{"formula": "TiRbF4", "sg": "P4/mmm", "xc": "r2SCAN+rVV10", "maximum local magnetic moment [Bohr magnetons]": 0.68, "μ_0M_s [T]": 0.00, "FM stabilisation energy against the most favourable competing order [meV per magnetic atom]": -38.6}
{"formula": "2H-NbSe2", "xc": "r2SCAN+rVV10", "remark": "the magnetic order is undecided", "maximum local magnetic moment [Bohr magnetons]": 0.55, "μ_0M_s [T]": 0.15, "absolute spin polarisation at the Fermi level [%]": 58, "FM stabilisation energy against the most favourable competing order [meV per magnetic atom]": 1}
{"formula": "FeCo2BO6", "sg": "Pnma", "xc": "r2SCAN+U", "maximum local magnetic moment [Bohr magnetons]": 3.86, "μ_0M_s [T]": 0.00, "FM stabilisation energy against the most favourable competing order [meV per magnetic atom]": -36}
{"formula": "Mo2MnO7", "sg": "R-3", "xc": "r2SCAN+U", "maximum local magnetic moment [Bohr magnetons]": 4.19, "μ_0M_s [T]": 0.00, "FM stabilisation energy against the most favourable competing order [meV per magnetic atom]": -2.8}